Simulation summary

Calculations on the gas-phase oxidative addition Ru(C2H5)Cp(CO) + H2 → RuH2(C2H5)Cp(CO) with PBE0-D3(BJ)//ωB97X-D3(BJ) (remark: the same calculation in ωB97M-V missed its lab check on transition metals' reaction enthalpies; a species has a lower, rearranged form) yield a ΔH$_r$(T = 298 K) of -28.5 kJ/mol. Calculations on the gas-phase reaction Al(CH2CHCH2)(N(CH3)2)2 → Al(CH2CHCH)(N(CH3)2) + HN(CH3)2 with PBE0-D3(BJ) (remark: not checked against measurements) yield a ΔH$_r$(T = 298 K) of 163.9 kJ/mol and a ΔS$_{rxn}$ (298 K, 1 bar) of 154 J/(mol K). With CCSD(T)//ωB97X-D3(BJ), we obtain for the gas-phase silylation Ta(CH3)3Cl2 + Si2H6 → Ta(SiH3)(CH3)3Cl + SiH3Cl (remark: not checked against measurements) a ΔH$_r$(T = 298 K) of 92.3 kJ/mol. With optB88-vdW//PBE0-D3(BJ), we obtain for the gas-phase reaction Ni(tmeda)Cl2 → Ni(CH3N(CH2)CH2CH2N(CH3)CH3)Cl + HCl (tmeda: tetramethylethylenediamine) (remark: not checked against measurements; a ground state's spin is unsure) a ΔH$_r$(T = 298 K) of 199.8 kJ/mol. With r2SCAN-D4//PBE0-D3(BJ), we obtain for the gas-phase reaction BH2(OiPr) → BH + iPrOH (remark: not checked against measurements; the program warned about an electronic state) a 298 K reaction enthalpy of 521.9 kJ/mol. With ωB97M-V//ωB97X-D3(BJ), we obtain for the gas-phase ligand-exchange reaction SiHCl$_3$ + TiCl$_4$ → SiCl$_4$ + TiHCl$_3$ (remark: not checked against measurements) a ΔH$_r$(T = 298 K) of 72.1 kJ/mol, a Gibbs free energy of reaction at 100 °C and 1 bar of 71.4 kJ/mol, a Gibbs free energy of reaction at 200 °C and 1 bar of 71.1 kJ/mol, a Gibbs free energy of reaction at 300 °C and 1 bar of 70.8 kJ/mol and a Gibbs free energy of reaction at 400 °C and 1 bar of 70.3 kJ/mol. Calculations on the gas-phase reaction WCl5 + SiH3NHSiH3 → W(N(SiH3)2)Cl4 + HCl (second reactant: a molecular model of an imide bridge; surface modeled: silicon nitride) with ωB97M-V//ωB97X-D3(BJ) (remark: not checked against measurements; strong spin-orbit coupling is left out) yield a ΔH$_r$(T = 298 K) of -24.3 kJ/mol, a Gibbs free energy of reaction at 100 °C and 1 bar of -8.6 kJ/mol, a Gibbs free energy of reaction at 200 °C and 1 bar of -5.0 kJ/mol, a Gibbs free energy of reaction at 300 °C and 1 bar of -1.7 kJ/mol and a Gibbs free energy of reaction at 400 °C and 1 bar of 1.5 kJ/mol. With ωB97M(2)//PBE0-D3(BJ), we obtain for the gas-phase reaction Si(nPr)(OMe)3 + NH3 → Si(nPr)(NH2)(OMe)2 + MeOH (remark: not checked against measurements) a 298 K reaction enthalpy of 48.2 kJ/mol. With PBE0-D3(BJ), we obtain for the gas-phase reaction Cu(P(CH3)3)Cp → Cu(P(CH3)3) + Cp (remark: not checked against measurements) a ΔH$_r$(T = 298 K) of 348.0 kJ/mol and a ΔS$_{rxn}$ (298 K, 1 bar) of 211 J/(mol K). With ωB97M-V//PBE0-D3(BJ), we obtain for the gas-phase reaction Hf(CH3O)(MeCp)2(CH3) → Hf(CH3O)(MeCp)(CH3) + MeCp (remark: not checked against measurements) a ΔH$_r$(T = 298 K) of 397.7 kJ/mol. With PW6B95-D3(BJ)//ωB97X-D3(BJ), we obtain for the gas-phase ligand-exchange reaction Ga(CH$_3$)$_3$ + AlH(CH$_3$)$_2$ → GaH(CH$_3$)$_2$ + Al(CH$_3$)$_3$ (remark: not checked against measurements) a ΔH$_r$(T = 298 K) of -11.7 kJ/mol. With r2SCAN-D4//PBE0-D3(BJ), we obtain for the gas-phase reaction Ir(allyl)(CO)2 + H2 → IrH(CO)2 + propene (remark: not checked against measurements) a 298 K reaction enthalpy of 127.8 kJ/mol. Calculations on the gas-phase reaction NO → N + O with ωB97M-V//PBE0-D3(BJ) (remark: not checked against measurements; unsure, as CCSD(T) disagrees) yield a ΔH$_r$(T = 298 K) of 637.2 kJ/mol. With CCSD(T)//PBE0-D3(BJ), we obtain for the gas-phase reaction MoH2Cp2 → MoH2Cp + Cp (remark: not checked against measurements; a ground state's spin is unsure) a ΔH$_r$(T = 298 K) of 523.9 kJ/mol. Calculations on the gas-phase reaction CH2CHCHCCH2 → CH2CCHCCH + H2 with ωB97M(2)//PBE0-D3(BJ) (remark: not checked against measurements) yield a ΔH$_r$(T = 298 K) of 185.0 kJ/mol. Calculations on the gas-phase reaction Ni(acac)2 → Ni(acac) + acac (acac: acetylacetonate) with ωB97M-V//PBE0-D3(BJ) (remark: not checked against measurements; spin-contaminated; a ground state's spin is unsure) yield a ΔH$_r$(T = 298 K) of 362.6 kJ/mol. With CCSD(T)//PBE0-D3(BJ), we obtain for the gas-phase reaction InH2(NEtMe) → InH + HNEtMe (remark: not checked against measurements) a 298 K reaction enthalpy of 15.3 kJ/mol. With ωB97M(2)//PBE0-D3(BJ), we obtain for the gas-phase reaction ZrH4 + H2O → ZrH3(OH) + H2 (remark: not checked against measurements) a 298 K reaction enthalpy of -208.6 kJ/mol. Calculations on the gas-phase reaction V(vinyl)4 → VH(vinyl)3 + C2H2 with PBE0-D3(BJ) (remark: not checked against measurements) yield a 298 K reaction enthalpy of 194.5 kJ/mol and a ΔS$_{rxn}$ at 298 K and 1 bar of 130 J/(mol K). With RPBE//PBE0-D3(BJ), we obtain for the gas-phase reaction SiI3CH2CHCH2 → CH2CHCH2I + SiI2 (remark: not checked against measurements) a ΔH$_r$(T = 298 K) of 200.6 kJ/mol. Calculations on the gas-phase reaction HfCpCl3 + Si(NH2)(OSiH3)3 → Hf(NH2)CpCl2 + SiCl(OSiH3)3 (second reactant: a molecular model of an amino group on oxide; surface modeled: silicon oxynitride) with PBE0-D3(BJ)//ωB97X-D3(BJ) (remark: not checked against measurements) yield a ΔH$_r$(T = 298 K) of 55.2 kJ/mol. With ωB97M-V//PBE0-D3(BJ), we obtain for the gas-phase reaction SiH3(NMe2) + HF → SiH2F(NMe2) + H2 a 298 K reaction enthalpy of -144.5 kJ/mol, a free energy change ΔG for the reaction at 298 K, 1 bar of -136 kJ/mol, a free energy change ΔG for the reaction at 500 K, 1 bar of -130 kJ/mol and a free energy change ΔG for the reaction at 700 K, 1 bar of -125 kJ/mol. Calculations on the gas-phase reaction Ir(acac)(cod) → Ir(acac) + cod (acac: acetylacetonate, cod: 1,5-cyclooctadiene) with ωB97M-V//PBE0-D3(BJ) (remark: not checked against measurements) yield a ΔH$_r$(T = 298 K) of 478.2 kJ/mol. Calculations on the gas-phase reaction CpH → Cp + H with ωB97M-V//PBE0-D3(BJ) yield a ΔH$_r$(T = 298 K) of 342.1 kJ/mol. With r2SCAN-D4//PBE0-D3(BJ), we obtain for the gas-phase reaction CH3CH2I → C2H4 + HI (remark: not checked against measurements) a ΔH$_r$(T = 298 K) of 96.8 kJ/mol. With r2SCAN-D4//ωB97X-D3(BJ), we obtain for the gas-phase abstraction pathway from GeCl$_4$ + CH$_3$ to GeCl$_3$ + CH$_3$Cl a ΔH$_r$(T = 298 K) of 36.4 kJ/mol. Calculations on the gas-phase reaction HCl + SiH(OSiH3)3 → H2 + SiCl(OSiH3)3 (second reactant: a molecular model of a hydride; surface modeled: silica) with PBE0-D3(BJ)//ωB97X-D3(BJ) (remark: not checked against measurements) yield a ΔH$_r$(T = 298 K) of -91.4 kJ/mol. With PBE0-D3(BJ)//ωB97X-D3(BJ), we obtain for the gas-phase abstraction IrH(CO)4 + CH3 → Ir(CO)4 + CH4 (remark: the same calculation in ωB97M-V missed its lab check on transition metals' reaction enthalpies; strong spin-orbit coupling is left out) a ΔH$_r$(T = 298 K) of -135.1 kJ/mol. Calculations on the gas-phase reaction AlH(CH3)F → AlHF + CH3 with rev-vdW-DF2//PBE0-D3(BJ) (remark: not checked against measurements) yield a ΔH$_r$(T = 298 K) of 330.2 kJ/mol. Calculations on the gas-phase reaction CHICO → CHI + CO with RPBE//PBE0-D3(BJ) (remark: not checked against measurements; a ground state's spin is unsure) yield a ΔH$_r$(T = 298 K) of 275.2 kJ/mol. Calculations on the gas-phase reaction HfI4 + Si(OSiH3)3 → HfI3 + SiI(OSiH3)3 (second reactant: a molecular model of an E′ centre, which is a threefold Si with an unpaired electron; surface modeled: silica) with ωB97M-V//ωB97X-D3(BJ) (remark: not checked against measurements; strong spin-orbit coupling is left out) yield a ΔH$_r$(T = 298 K) of -9.2 kJ/mol, a Gibbs free energy of reaction at 100 °C and 1 bar of -8.8 kJ/mol, a Gibbs free energy of reaction at 200 °C and 1 bar of -9.6 kJ/mol, a Gibbs free energy of reaction at 300 °C and 1 bar of -10.6 kJ/mol and a Gibbs free energy of reaction at 400 °C and 1 bar of -11.8 kJ/mol. With CCSD(T)//ωB97X-D3(BJ), we obtain for the gas-phase formation of Al(SiH$_3$)(CH$_3$)$_2$ and H$_2$ from AlH(CH$_3$)$_2$ and SiH$_4$ by silylation (remark: not checked against measurements) a ΔH$_r$(T = 298 K) of 10.8 kJ/mol.